DFT results

Q: What does LDA give for a sheet of trigonal HfSn2Se6 (P-31m, No. 162) (number of layers: 3)?
A: The electron affinity (EA) is 6.01 eV.

Q: What does HSE06+D3(BJ) give for a sheet of SbSeCl (P21/m) (2 layers)?
A: The electron affinity (EA) is 4.84 eV.